| formula | symmetry | method | result |
|---|---|---|---|
| Fr3LaF6 (francium lanthanum fluoride) | C2/m | r2SCAN shifted to the HSE06 gap | refractive index at long wavelengths 1.52; electronic permittivity 2.31; refractive index at 589 nm 1.53; birefringence at long wavelengths 0.003; birefringence at 589 nm 0.003; Abbe number 74 |
| ScSnO2F | P4mm | r2SCAN meta-GGA | bulk over shear modulus 1.86; longitudinal sound speed 4.42 km/s; transverse sound speed 2.47 km/s; mean sound speed 2.75 km/s; Debye temperature 334 K; minimum lattice thermal conductivity 0.87 W/(m K) |